First-principles data

| compound | space group | system | functional | remark | substitution energy E_sub [eV] |
|---|---|---|---|---|---|
| As1 La1 Pd1 | P6₃/mmc | Ge-on-As substitution (Ge_{As}), substituted fraction x = 1/8 | BEEF-vdW | doubtful: it includes the strain energy of another functional's geometry | 0.89 |